Calculated properties

Si3N4 (10-10) [P63/m]/CaSnF6 (11-20) [R-3] by r2SCAN+rVV10 => ideal work of separation 1.41 J m-2, shortest distance across the interface 1.73 Å, interfacial dipole 2.36 eV
P63/mmc Ru(0001) on Pnma Fe3C(010) by r2SCAN+rVV10 => ideal work of separation 4.88 J m-2, shortest distance across the interface 2.42 Å, ΔΦ (Ru relative to Fe3C) 0.89 eV